melt-quenched amorphous InGaZnO₄ (quench rate 270 K/ps), O atom (bonded to 2 In and 1 Ga; 3.71 Å from the defect) at an O vacancy (charge +2; the missing O was bonded to 2 In and 1 Ga; nearest metals In at 2.6 Å, In at 2.6 Å, Zn at 2.8 Å, In at 2.9 Å and Ga at 3.1 Å) by HSE06 on r2SCAN geometries (remark: such values missed their lab check; a learned potential made the glass) -> electric quadrupole coupling constant C_Q of the O-17 nucleus 4.49 MHz
hydroxylated α-cristobalite SiO₂(101) (single silanols, 4.9 OH/nm²), band of the O-H stretch of weakly hydrogen-bonded OH bonded to Si (3 modes per cell) at the reacting site after the step O-H* + SiMe3Cl → O-SiMe2Cl* + CH4, computational cell 1.6 nm² in area by r2SCAN+rVV10 (remark: the product may have lower forms) -> d_avg of the bonds involved in the stretching mode 0.965 Å, Cartesian force constant of the bonded pair projected onto the bond axis 47.9 eV/Å², hydrogen-bond length from H to Cl or O 2.41 Å